First-principles data

α-Al₂O₃ in R3̄c, substitutional Fe impurity at the Al site (FeAl), net spin moment: 5 μB for charge 0, 4 μB for charge -1
functional: HSE06 hybrid DFT
remark: such barriers missed their lab check, and real ones can be far lower
E_b (Marcus), electron capture, q = 0: 1.71 eV
classical barrier for hole capture at charge state -1 (configuration-coordinate diagram): 2.29 eV
Marcus barrier for valence-band hole capture by the -1 charge state: 2.12 eV

cleavage of H from the cyclic adsorbate cyclo[C(CH(CH₃)₂)CH₂CH₂CH(CH₃)CH₂CH₂]*, leaving cyclo[C(CH(CH₃)₂)CH₂CH₂CH(CH₃)CH₂CH]* and H*, on Ru(101̄5)
functional: rev-vdW-DF2
remark: this method missed its lab check
barrier height from the adsorbed reactant to the transition state: 0.04 eV

ZnInGaO₄ in R3m, substitutional Sb impurity at the Ga site (SbGa), ordered host, 1×10²⁰ defects per cm³ in charge state 0
functional: HSE06 (partly with r²SCAN force constants) + T-matrix and Boltzmann transport
remark: the same calculation in r2SCAN missed its lab check; the real, disordered material conducts heat much less well
⟨τ_ph-def⁻¹⟩ at 0.5 THz (mass difference only): 0.0030 ns⁻¹
⟨τ_ph-def⁻¹⟩ at 1 THz (mass difference only): 0.049 ns⁻¹
⟨τ_ph-def⁻¹⟩ at 1.5 THz (mass difference only): 0.28 ns⁻¹
⟨τ_ph-def⁻¹⟩ at 2 THz (mass difference only): 0.97 ns⁻¹
⟨τ_ph-def⁻¹⟩ at 3 THz (mass difference only): 1.9 ns⁻¹
⟨τ_ph-def⁻¹⟩ at 4 THz (mass difference only): 24 ns⁻¹

Bi adatom on free-standing graphene with a divacancy having 4 edge C atoms substituted by O, TS for passing through the sheet
functional: r²SCAN+rVV10
atom-to-midplane distance of the sheet: 0.05 Å
net atomic charge of Bi from Bader analysis: 1.29 e
Hirshfeld magnetic moment of Bi: 0.40 Bohr magnetons
total spin magnetic moment: 1 Bohr magnetons
shortest Bi–C interatomic distance: 2.15 Å
shortest Bi–O interatomic distance: 2.19 Å

the aqueous cleavage of the In-P bond of InCl2(H2O)-PH2 (a cluster model of InP) by HF, 3 further explicit waters, etchant at 1 mol/L, a path on which the metal first binds the new group
functional: ωB97M-V/SMD//B3LYP-D4
remark: this method missed its lab check; the change with temperature is unreliable; the metal has fewer neighbors than in many solids, so may react far more easily than its film; the metal may hold too few waters; ωB97M-V's barriers on metals are below measured ones
largest free energy barrier at 80 °C measured from the reactants or any preceding minimum: 76.6 kJ mol⁻¹
log₁₀(k_TST/s⁻¹) per bond (80 °C, [etchant] = 1 M): 1.5

Cl-terminated Si(100)-(2×1) (one Cl per dimer atom), surface Cl atom (bonded to Si, and to Hf of the adsorbate; 0.1 Å below the adsorbate-free surface's top heavy atom; one of 2 alike) beside intact adsorbed HfF4, at a coverage of 0.85/nm²
functional: HSE06 ΔSCF on r²SCAN+rVV10 geometries
remark: its lab check passed, but had no case like this; at best metastable, as a reacted form is lower
Cl 2p3/2 XPS peak position on a binding-energy scale zeroed at the adsorbate-free surface's vacuum level and calibrated with one measured line: 205.05 eV

α-cristobalite SiO₂(101) slab with single (Q3) silanols at a coverage of 4.9 nm⁻², C atom (in a molecule with no bond to the surface; bonded to 2 H, N and C; one of 4 alike) of intact adsorbed SiH2(NEt2)2, at a coverage of 0.61/nm²
functional: PBEsol ΔSCF on r²SCAN+rVV10 geometries
remark: not checked against measurements
core-level C 1s binding-energy shift (relative to C bonded to 2 H, N and C in gaseous SiH2(NEt2)2): 0.43 eV

monoclinic HfO2 in P21/c, C on O's site next to interstitial H, in its lowest form at each charge
functional: HSE06 hybrid DFT
remark: not checked against measurements
lowest principal elastic dipole moment at charge -1 and E_F = E_v (positive sign: defect expands the lattice): 4.8 eV
elastic dipole P_mid (intermediate eigenvalue, positive for outward expansion of the crystal), charge -1, E_F = VBM: 7.4 eV
maximum eigenvalue of the elastic dipole tensor P_ij for q = -1 and E_F = E_VBM (positive = expansive): 11.7 eV

alpha-Ge, F–F complex (Fᵢ–Fᵢ), ground-state configuration in each charge state
functional: HSE06 hybrid DFT
hydrostatic strain-induced shift in formation energy for charge state q = 0 at ΔV/V = -1.5%: 121 meV
hydrostatic strain-induced shift in formation energy for charge state q = 0 at ΔV/V = +1.5%: -116 meV
formation energy relative to the unstrained crystal at -2% biaxial strain in the (001) plane, most stable orientation, defect charge 0: 113 meV
formation energy relative to the unstrained crystal at +2% biaxial strain in the (001) plane, most stable orientation, defect charge 0: -384 meV
formation enthalpy change of the defect in charge state 0 with uniaxial loading along [110] to -1% strain, preferred orientation: 8 meV
formation enthalpy change of the defect in charge state 0 with uniaxial loading along [110] to +1% strain, preferred orientation: -178 meV

SiH2F adsorbed on Si-terminated tetragonal WSi2(112)
functional: RPBE//rev-vdW-DF2
remark: the same calculation in rev-vdW-DF2 missed its lab check; some starts fell apart, so it may be short-lived
ΔE_f (vs. HF(g), SiH₄(g), H₂(g)): -1.52 eV

TiCl₂ in R3m
functional: rev-vdW-DF2
remark: not checked against measurements
ΔG_f(200 °C) from Ti(s) and Cl₂(g, 1 bar), harmonic approximation: -1.419 eV atom⁻¹
ΔG_f(300 °C) from Ti(s) and Cl₂(g, 1 bar), harmonic approximation: -1.359 eV atom⁻¹
ΔG_f(400 °C) from Ti(s) and Cl₂(g, 1 bar), harmonic approximation: -1.300 eV atom⁻¹

β-Si₃N₄(0001) with surface densities of 6.0 nm⁻² for NH₂ and 6.0 nm⁻² for NH, band of the scissor of NH2 bonded to two Si (one mode per cell) at the reacting site before the step N-MoF5* + N2H4 → N-MoF4(NHNH2)* + HF (earlier: MoF6 binds at N-H and loses F as HF; one surface proton had also moved), cell area 1.5 nm²
functional: rev-vdW-DF2
remark: not checked against measurements
out-of-plane IR intensity per cell: 16 km/mol

H₂ adsorbate on a hydroxylated TiO₂(001) anatase surface with a terminal OH coverage of 4.7 per nm², coverage 0.78 × 10¹⁴ cm⁻², molecular state
functional: rev-vdW-DF2//r²SCAN+rVV10
remark: not checked against measurements; the real surface's reconstruction is left out
energy of adsorption, negative when adsorption is favorable: -0.08 eV

the gas-phase reaction RuF3 + SiH4 → RuHF2 + SiH3F
functional: PBE0-D3(BJ)
remark: not checked against measurements; the reactants first form a complex; oxidative addition wasn't searched
one-step activation enthalpy at 298 K relative to the separated reactants: -39.1 kJ mol⁻¹
activation entropy at 298 K and 1 bar for a single step, relative to separated reactants: -139 J/(mol K)

the aqueous equilibrium [Cu(H2O)4]⁺ + CN⁻ ⇌ [Cu(CN)(H2O)3] + H2O, ligand, in any protonation state: cyanide
functional: DLPNO-CCSD(T)/CBS//B3LYP-D4 plus ωB97M-V/SMD solvation with no outer waters
remark: the same calculation in ωB97M-V/SMD missed its lab check; the method's mean absolute error on like measurements is 9.5 log units
log10 of the stability constant at 25 °C: 20.0

zinc-blende InP in F-43m, vacancy of In, charge -2, spin 1/2, about C3v symmetry, nucleus: In with 4 P at 2.56 Å, 4.79 Å from the atom with the most spin, mean of 3 alike
functional: DD-PBE0 on HSE06 geometries
remark: the isotropic part lacks core polarization
indium-115 isotropic HFC constant: -13.5 MHz
anisotropic ¹¹⁵In hyperfine interaction constant b (A∥ = a + 2b): -0.34 MHz